DFT results

Lu₁₅ScTi₇GeO₄₀ (P1, triclinic) was studied in r2SCANh, where its E_f equals -3.58 eV/atom.
W₂Pt₄Cu (I4/mmm, tetragonal) was studied in r²SCAN, where its ρ equals 19.45 g/cm3, its energy above the convex hull of competing phases equals 22 meV per atom, its cohesive energy per atom equals 6.36 eV/atom and its density of states at the Fermi level equals 0.46 per eV per atom.
Within r²SCAN, Ta2Ga2C (P63/mmc) is found to have a ρ of 11.09 g/cm3, an energy above the convex hull of competing phases of 6 meV per atom, a cohesive energy per atom of 6.30 eV/atom and a density of states at the Fermi level of 0.29 per eV per atom.
Within HSE, Ga11AlO18 (Cm) is found to have a calculated energy gap of 4.38 eV.
Ba₂AuO₃ (C2/m, monoclinic) was studied in r2SCAN+rVV10, where its ρ equals 7.82 g/cm3, its energy above the convex hull of competing phases equals 26 meV per atom and its cohesive energy per atom equals 4.93 eV/atom.
Within r²SCAN, TiNiRh₂ (P4₂/mmc, tetragonal) is found to have a net spin moment of 0.00 μB/atom.
Li on Mg's site in CsLaMgTe3 (Cmcm) was studied in r2SCAN, against HSE06's band edges, where its acceptor transition level relative to the valence band maximum equals 0.56 eV, its deepest defect level measured from the nearest band edge equals 0.56 eV and its classical energy barrier to non-radiative capture at the defect equals 0.74 eV.
Within r²SCAN, Hf₁₉C₁₂Te₅ (P2/m, monoclinic) is found to have a volume per atom of 15.9 Å³/atom.